Within HSE06 (partly with r²SCAN force constants) + T-matrix and Boltzmann transport, W incorporated on the C sublattice (WC) in 4H-SiC (4H, 1×10²⁰ cm⁻³ of neutral W_C(h), relaxed off-center, W_i–V_C-like) (remark: the same calculation in r2SCAN missed its lab check; from a small supercell, whose images affect the defect strongly) is found to have a mean phonon-defect scattering rate (2 THz) of 4.8 ns⁻¹, a mean phonon-defect scattering rate (3 THz) of 64 ns⁻¹, a mean phonon-defect scattering rate (4 THz) of 750 ns⁻¹, a mean phonon-defect scattering rate (6 THz) of 150 ns⁻¹, a mean phonon-defect scattering rate (8 THz) of 200 ns⁻¹ and a mean phonon-defect scattering rate (12 THz) of 180 ns⁻¹.